Calculated properties

Within PBEsol, monoclinic Ca5P8 [#12] (remark: doubtful) is found to have a mean electronic dielectric constant ε∞ of 10.13 and a long-wavelength refractive index n∞ averaged over polarisation directions of 3.183. Within PET-MAD-S 1.6 (machine-learned potential), hexagonal HfTiP [#189] is found to have a C44 of 89.91 GPa, a ν_VRH of 0.276, a longitudinal acoustic velocity (polycrystalline average) of 5.197 km s⁻¹, an isotropic aggregate VS of 2.890 km s⁻¹ and an elastic Debye temperature θD of 379.9 K. rhombohedral Cs2MgC2O6 [#166] was studied in r²SCAN (remark: doubtful: it relaxed to a cell whose proportions differ from the given one's by over 8%), where its hole eff. mass (directional harmonic avg.) equals 1.974 m_0. monoclinic CaO2 [#15] was studied in RPA@r2SCAN, where its formation energy from the elements equals -2.21 eV per atom. Experiment gives CaO2 (tetragonal, I4/mmm) a formation enthalpy of -659 kJ/mol.